Simulation summary

PBEsol predicts that triclinic Ta9S8 (P1) has an average DOS within approximately ±0.4 eV of the Fermi level of 0.414 states/eV per atom.